Simulation summary

With r2SCAN+rVV10, we obtain for the TaS2 (0001) (P63/mmc)/NiSi3P4 (101) (I-42m) interface a minimum interfacial distance of 2.19 Å and an interfacial dipole energy of 1.03 eV.
Calculations on the Au (110) (Fm-3m)/Si3Ge (112) (P-4m2) [diamond structure (110)] interface, fit 3 with r2SCAN+rVV10 yield a minimum interfacial distance of 2.34 Å and an interfacial dipole energy of 0.0323 eV.
Calculations on the Ag (110) (Fm-3m)/ZrGeTe4 (010) (Cmc21) interface with r2SCAN+rVV10 yield a minimum interfacial distance of 2.75 Å and an interfacial dipole energy of -0.375 eV.
With r2SCAN+rVV10, we obtain for the TaP (101) (I41md)/Ca3GeO (110) (Imma) interface a minimum interfacial distance of 2.31 Å and an interfacial dipole energy of 1.46 eV.
With r2SCAN+rVV10, we obtain for Fm-3m TbTe(100) on P63/mmc SrAgP(10-14) a minimum interfacial distance of 2.84 Å and an interfacial dipole energy of 0.398 eV.
Calculations on the Al (111) (Fm-3m)/RbSmO2 (0001) (R-3m) interface with r2SCAN+rVV10 yield a minimum interfacial distance of 3.69 Å and an interfacial dipole energy of 2.45 eV.
With r2SCAN+rVV10, we obtain for the TiSi2 (001) (Fddd)/RbAu (110) (Pm-3m) interface a minimum interfacial distance of 2.57 Å and an interfacial dipole energy of 1.30 eV.
With r2SCAN+rVV10, we obtain for the W (100) (Pm-3n)/SrO2 (001) (I4/mmm) interface a minimum interfacial distance of 1.99 Å and an interfacial dipole energy of 1.35 eV.
With r2SCAN+rVV10, we obtain for the TaN (100) (Fm-3m)/BaTiO3 (100) (Amm2) interface a minimum interfacial distance of 2.04 Å and an interfacial dipole energy of -1.17 eV.
With r2SCAN+rVV10, we obtain for the CaWO4 (001) (I41/a)/Cu2ZnSnS4 (100) (I-4) interface a minimum interfacial distance of 1.96 Å.
With r2SCAN+rVV10, we obtain for the LaTe (100) (Fm-3m)/CdCl2 (0001) (R-3m) interface a minimum interfacial distance of 3.06 Å and an interfacial dipole energy of -1.22 eV.
Calculations on Fm-3m Al(100) on Ibam SiSe2(010) with r2SCAN+rVV10 yield a minimum interfacial distance of 3.32 Å and an interfacial dipole energy of 0.194 eV.
Calculations on the C (110) (Fd-3m)/Ge (110) (Fd-3m) interface, fit 4 with r2SCAN+rVV10 yield a minimum interfacial distance of 1.96 Å.
With r2SCAN+rVV10, we obtain for the Au (111) (Fm-3m)/ZrO2 (110) (Pca21) interface, fit 2 a minimum interfacial distance of 2.33 Å and an interfacial dipole energy of 1.16 eV.
With r2SCAN+rVV10, we obtain for the Hf3AlN (021) (Cmcm)/NaBr (100) (Fm-3m) interface a minimum interfacial distance of 2.84 Å and an interfacial dipole energy of 1.86 eV.
With r2SCAN+rVV10, we obtain for P213 RhSi(100) on P2/c YTaO4(11-1) a minimum interfacial distance of 1.73 Å and an interfacial dipole energy of 0.376 eV.
Calculations on the In (101) (I4/mmm)/Sb2Te3 (0001) (R-3m) interface with r2SCAN+rVV10 yield a minimum interfacial distance of 3.18 Å and an interfacial dipole energy of -0.257 eV.
Calculations on the ScS (100) (Fm-3m)/Ca2Si (001) (Pnma) interface with r2SCAN+rVV10 yield a minimum interfacial distance of 2.70 Å and an interfacial dipole energy of 0.145 eV.
Calculations on the NdPt2 (110) (Fd-3m)/InGaSb2 (100) (P-4m2) [zincblende (110)] interface with r2SCAN+rVV10 yield a minimum interfacial distance of 2.57 Å and an interfacial dipole energy of -0.714 eV.
With r2SCAN+rVV10, we obtain for Fm-3m TiN(100) on Amm2 KNbO3(010) a minimum interfacial distance of 1.89 Å and an interfacial dipole energy of -1.25 eV.
Calculations on the Pd3Te2 (010) (Cmcm)/HgCdTe2 (100) (P-4m2) [zincblende (110)] interface with r2SCAN+rVV10 yield a minimum interfacial distance of 2.65 Å and an interfacial dipole energy of -0.0267 eV.
With r2SCAN+rVV10, we obtain for Pnma ZrPtGe(001) on C2/c YNbO4(22-1) a minimum interfacial distance of 2.18 Å and an interfacial dipole energy of 0.137 eV.
With r2SCAN+rVV10, we obtain for P-421c Pd4S(001) on Pm-3m RbCaF3(100) a minimum interfacial distance of 2.21 Å and an interfacial dipole energy of 1.53 eV.
Calculations on the TaTe2 (20-1) (C2/m)/K2Se (111) (Fm-3m) interface with r2SCAN+rVV10 yield a minimum interfacial distance of 3.50 Å and an interfacial dipole energy of 1.55 eV.
With r2SCAN+rVV10, we obtain for the Al (100) (Fm-3m)/InP (100) (F-43m) interface, fit 2 a minimum interfacial distance of 2.32 Å.
Calculations on the AuSn (0001) (P63/mmc)/SrO (100) (Fm-3m) interface with r2SCAN+rVV10 yield a minimum interfacial distance of 2.18 Å and an interfacial dipole energy of 2.00 eV.
Calculations on the BiOF (001) (P4/nmm)/Si (100) (Fd-3m) interface with r2SCAN+rVV10 yield a minimum interfacial distance of 1.78 Å and an interfacial dipole energy of -1.75 eV.
With r2SCAN+rVV10, we obtain for the DyH2 (111) (Fm-3m)/SrO (100) (Fm-3m) interface a minimum interfacial distance of 2.22 Å and an interfacial dipole energy of 1.74 eV.
Calculations on the Tl (0001) (P63/mmc)/Rb2Te (111) (Fm-3m) interface with r2SCAN+rVV10 yield a minimum interfacial distance of 3.42 Å and an interfacial dipole energy of 1.76 eV.
Calculations on the ScB2 (0001) (P6/mmm)/SrN2O6 (111) (Pa-3) interface with r2SCAN+rVV10 yield a minimum interfacial distance of 1.91 Å and an interfacial dipole energy of -1.35 eV.
With r2SCAN+rVV10, we obtain for the HfC (100) (Fm-3m)/WSe2 (0001) (P63/mmc) interface a minimum interfacial distance of 3.08 Å and an interfacial dipole energy of 0.0988 eV.
Calculations on the Pd (100) (Fm-3m)/BaSnO3 (100) (Pm-3m) interface with r2SCAN+rVV10 yield a minimum interfacial distance of 2.16 Å and an interfacial dipole energy of 0.500 eV.